We ran RPBE//r2SCAN+rVV10 on the removal of one surface atom as H2O(g) on HCl/a-HfO2 at 1.7 HCl adsorbed per nm², with 6.7 OH per nm² before adsorption (1.20 nm² cell) (remark: not checked against measurements; a rebuilt layer, which a real surface needn't reach; an upper bound; one patch of a glass that a learned potential made) and found that its removal energy at the easiest site found, with any ligands taken from the surface is 1.05 eV.

We ran PBEsol on r2SCAN+rVV10 geometries on a short-circuited Pt(111)/wurtzite AlN(0001)/Pt(111) capacitor (8 cation planes thick, fcc Pt strained to fit the film, abrupt single-domain model, with 1/3 H added for each outermost cation at its top interface, polarized away from the top interface) (remark: not checked against measurements; an electrode reconstructed; an electrode reconstructed in the reference capacitor) and found that its top-interface CBO shift from the stoichiometric-interface value is -0.10 eV.

When Int2 (Zr(OH)3-OZr(OH)3 + HF, Zr–O cleavage, ZrO2 cluster model, aq.) (1 further explicit water, etchant at 1 mol/L, a path on which the metal first binds the new group; at this point: with the bond whole and a new group other than water on the metal) is calculated with ωB97M-V/SMD//B3LYP-D4, the Wiberg bond index (WBI) for the Zr-O bond to the departing group is 0.43, the IAO charge on the central Zr atom is 1.84 e, the IAO charge on the leaving O is -0.83 e and the Wiberg index of the Zr–F bond just formed is 0.66.

When zinc incorporated on the aluminum sublattice paired with carbon incorporated on the oxygen sublattice in alpha-alumina (space group R-3c) (in its lowest form at each charge) is calculated with r²SCAN (remark: its two charges lie on unlike sites or axes; not checked against measurements), the (1+/1-) defect level above the top of the valence band is 2.42 eV, the pressure coefficient of the (+1/-1) transition level relative to the valence band maximum is 5 meV/GPa and the pressure coefficient of the depth of the (+1/-1) charge transition level below the conduction band edge is 45 meV/GPa.

We ran harmonic transition-state theory on rev-vdW-DF2 on the reaction Zr(CH3)2Cp2* + H* → Zr(CH3)Cp2* + CH4* on Si-terminated ZrSi2(021) (axes c < a < b) (remark: this method missed its lab check on barriers) and found that its log10 k_fwd (s⁻¹ per site, unit coverages) at 200 °C is -0.8, its log10 k_fwd (s⁻¹ per site, unit coverages) at 300 °C is 1.6, its log10 k_fwd (s⁻¹ per site, unit coverages) at 400 °C is 3.2 and its common logarithm of the rate constant of the back reaction in s⁻¹ per site, at 300 °C and unit coverages is -4.0.

We ran HSE on hafnium incorporated on the aluminum sublattice in wurtzite aluminum nitride (space group P63mc) (charge -1, spin 1, about Cs symmetry, nucleus: Al with 4 N at 1.81 to 1.90 Å, 3.24 Å from the atom with the most spin, mean of 2 alike) (remark: the ground state is unsure; the isotropic part lacks core polarization) and found that its ²⁷Al Fermi contact coupling A_iso is 38.1 MHz and its ²⁷Al anisotropic hyperfine constant b (A∥ = a + 2b) is 1.64 MHz.

We ran HSE06 ΔSCF on r2SCAN+rVV10 geometries on a Ga atom (in C2H4Ga; bonded to 2 C, and to 2 O of the surface) of the adsorbed product of the step O-GaEt2* → O-Ga(CH2CH2)* + C2H6 (earlier: GaEt3 binds at O-H and loses Et as C2H6) on OH-terminated α-cristobalite SiO2(101) bearing 4.9 single Si–OH groups per square nanometer (coverage 0.61 per nm²) (remark: not checked against measurements; the product may have lower forms) and found that its Ga 2p3/2 core-level shift (CLS) vs. gas-phase TEGa Ga bonded to 3 C is 0.44 eV.

We ran HSE06 on r2SCAN geometries on an O atom (bonded to 2 In and 2 Zn at 2.01 to 2.17 Å) in amorphous indium zinc oxide with an atomic In:Zn ratio of 1:2 (defect-free, quenched sample 6) (remark: such values missed their lab check; a learned potential made the glass) and found that its C_Q (e²qQ/h) of ¹⁷O is -1.25 MHz.

When Mg on Zn's site next to N on O's site in InGaZnO4 (space group P2/m) (with its cations ordered, on the O site with 2 Ga + 2 Zn neighbours at a mean 1.99 Å, net spin 2 μB at charge +3 and 1 μB at charge +2, in a metastable form at charge +3) is calculated with HISS (remark: one charge is never the lowest (negative U); the pair isn't bound at some charges; such values missed their lab check), the vertical emission energy for radiative electron capture at charge state +3 is 0.97 eV and the E_abs for hole photoemission to the valence band from q = +3 (vertical) is 3.07 eV.

We ran RPBE on rescaled PBEsol geometries on a kink in the [011]-oriented step on the (100) surface of Rh (rhodium) (space group Fm-3m) (unreconstructed, from the vicinal (11 -2 1) surface with kinks 8.0 Å apart and terraces 9.8 Å wide) (remark: the same calculation in r2SCAN+rVV10 missed its lab check; not converged with the slab's thickness or the k-mesh) and found that its E_kink is 172 meV, its inverse linear density of thermal kinks estimated at 25 °C with no kink–kink interaction is 110 nm, its inverse linear density of thermal kinks estimated at 200 °C with no kink–kink interaction is 9.4 nm and its inverse linear density of thermal kinks estimated at 400 °C with no kink–kink interaction is 2.9 nm.

We ran ωB97M-V/SMD//B3LYP-D4 on the third transition state in the aqueous cleavage of the Si-Si bond of Si(SiH3)3-SiH3 (a cluster model of silicon) by OH⁻ with N(CH3)4⁺ (3 further explicit waters, etchant at 1 mol/L, its parts already together, associative path; at this point: H transfer) and found that its Wiberg bond index (WBI) for the Si-Si bond to the departing group is 0.03, its IAO charge on the central Si atom is 0.50 e and its IAO charge on the leaving Si is -0.09 e.

We ran ωB97X-D3(BJ) on the gas-phase silylation CrO2Cl2 + SiH2Cl2 → CrO2(SiHCl2)Cl + HCl and found that its length of the first reactant's chromium–chlorine bond undergoing reaction is 2.11 angstrom, its Mayer bond order of the reacting Cr-Cl bond in the first reactant is 1.05, its net charge on the Cr atom in reactant 1 by Hirshfeld partitioning is 0.70 e, its length of the reacting H–Si bond in the second reactant is 1.47 angstrom and its Mayer bond order (MBO) of the reactive H–Si bond in the second reactant is 0.94.